Formula  Case  Theory  CBM depth below vacuum [eV]
anhydrous magnesium chloride  nanosheet, untwisted bilayer, Cl over a subsurface Cl site of the other layer  PBE+D3(BJ)  2.29